Within HSE, MgLuY in I4mm (at the lattice parameters of MgLaY) is found to have an avg. Fermi velocity vF of 3.178 10⁵ m/s. Within GGA-PBEsol, CV2 in P-3m1 (uniaxially strained by +3% along [0001]) (remark: doubtful) is found to have an avg. Fermi velocity vF of 2.044 10⁵ m/s. Within GGA-PBEsol, TiZrZn2 in Fm-3m (remark: doubtful) is found to have an avg. Fermi velocity vF of 2.785 10⁵ m/s. Within LDA (VWN), Sn3C in R-3m (remark: doubtful) is found to have an avg. Fermi velocity vF of 9.630 10⁵ m/s. Within HSE, GeCu in P6_3/mmc (remark: doubtful) is found to have an avg. Fermi velocity vF of 12.56 10⁵ m/s. Within HISS, Ag2SiSn in P4/mmm (at the lattice parameters of Ag2GaSn) (remark: doubtful) is found to have an avg. Fermi velocity vF of 11.99 10⁵ m/s. NiAs-type chromium(II) telluride in P6_3/mmc was studied in LDA (remark: doubtful), where its avg. Fermi velocity vF equals 3.707 10⁵ m/s. Within mBEEF, Nb2TiNi in P4mm (remark: doubtful) is found to have an avg. Fermi velocity vF of 2.027 10⁵ m/s. VNi3 in I4/mmm (at the lattice parameters of TaNi3) was studied in r²SCAN, where its avg. Fermi velocity vF equals 2.628 10⁵ m/s, its largest single-site spin moment (m_max) equals 0.000 μB, its directionally averaged bare plasma frequency equals 3.610 eV, its basal-plane Drude plasma energy ħω_p equals 3.624 eV, its intraband plasma energy for polarisation parallel to the c axis equals 3.582 eV and its ρ0λ averaged over transport directions equals 13.12 10⁻¹⁶ Ω m². Sc2TeS in R3m ((11-20) plane strained biaxially by -1%) was studied in vdW-DF, where its avg. Fermi velocity vF equals 2.440 10⁵ m/s, its strain energy equals 2.159 meV per atom and its average in-plane normal stress (+ tensile, − compressive) equals -1.538 GPa. Within GGA-PBEsol, HfAuZnIn in F-43m (remark: doubtful) is found to have an avg. Fermi velocity vF of 4.608 10⁵ m/s. YAu in P6_3/mmc was studied in LDA (remark: doubtful), where its avg. Fermi velocity vF equals 4.820 10⁵ m/s. Within HSE, RhSn in P6_3/mmc (remark: doubtful) is found to have an avg. Fermi velocity vF of 9.107 10⁵ m/s. Within r²SCAN, Cu3Cd in Pm-3m (at the lattice parameters of Au3Cd) (remark: doubtful) is found to have an avg. Fermi velocity vF of 10.75 10⁵ m/s. ScNb2Al in P4/mmm was studied in LAK (remark: doubtful), where its avg. Fermi velocity vF equals 2.848 10⁵ m/s. Ti2Rh in I4/mmm ((001) plane strained biaxially by -1.2%) was studied in HSE, where its avg. Fermi velocity vF equals 5.628 10⁵ m/s, its strain energy equals 4.438 meV per atom and its average in-plane normal stress (+ tensile, − compressive) equals -3.966 GPa. B2 MnPd in Pm-3m (+3.6% shear strain between [110] and [001]) was studied in rVV10 (remark: not the ground state; doubtful), where its avg. Fermi velocity vF equals 4.789 10⁵ m/s. zirconium monosulfide (ZrS) in P4/nmm ((110) biaxial strain, ε∥ = +1.6%, ε⊥ = 0) was studied in TM (remark: doubtful), where its avg. Fermi velocity vF equals 4.433 10⁵ m/s. Within r²SCAN, SrPb2Bi in P4/mmm (+1.6% biaxial strain in the (110) plane, other dimensions held) is found to have an avg. Fermi velocity vF of 6.350 10⁵ m/s, a strain energy of 4.622 meV per atom and an average in-plane normal stress (+ tensile, − compressive) of 1.383 GPa. Within LDA, Y2PdAg in P4/mmm (remark: doubtful) is found to have an avg. Fermi velocity vF of 4.649 10⁵ m/s. Ca2IrB in R3m was studied in HISS+SOC (remark: doubtful), where its avg. Fermi velocity vF equals 4.805 10⁵ m/s. AgB in R-3m was studied in r²SCAN (remark: doubtful), where its avg. Fermi velocity vF equals 8.870 10⁵ m/s. Cu3Au-type VPt3 (uniaxially strained by -1.5% along [001]) was studied in GAM (remark: doubtful), where its avg. Fermi velocity vF equals 2.209 10⁵ m/s. Within optB88-vdW, barium monosilicide (BaSi) in Cmcm (remark: doubtful) is found to have an avg. Fermi velocity vF of 3.290 10⁵ m/s. Within GGA-PBEsol, gallium monoarsenide (GaAs) in P6_3/mmc (remark: doubtful) is found to have an avg. Fermi velocity vF of 8.553 10⁵ m/s. Within LDA, TaZr2 in I4/mmm (remark: doubtful) is found to have an avg. Fermi velocity vF of 2.705 10⁵ m/s. Within PBEsol+SOC, AlSbAs2 in Cm (remark: doubtful) is found to have an avg. Fermi velocity vF of 10.32 10⁵ m/s. Within rev-vdW-DF2, In2PtAg in P4/mmm (remark: doubtful) is found to have an avg. Fermi velocity vF of 10.24 10⁵ m/s. Within optB88-vdW, Zn3Cd in Pm-3m (remark: doubtful) is found to have an avg. Fermi velocity vF of 13.22 10⁵ m/s. tantalum diantimonide (TaSb2) in I4/mmm was studied in HSE (remark: doubtful), where its avg. Fermi velocity vF equals 8.527 10⁵ m/s. Within r²SCAN, TiRuNiZn in Pmmm (on the lattice of ScRuNiZn) is found to have an avg. Fermi velocity vF of 3.346 10⁵ m/s, a largest single-site spin moment (m_max) of 0.000 μB, a directionally averaged bare plasma frequency of 2.448 eV and a ρ0λ averaged over transport directions of 35.18 10⁻¹⁶ Ω m². Within HSE, Ca3Zn in Pm-3m (on the lattice of Ca3Mg) (remark: doubtful) is found to have an avg. Fermi velocity vF of 4.983 10⁵ m/s.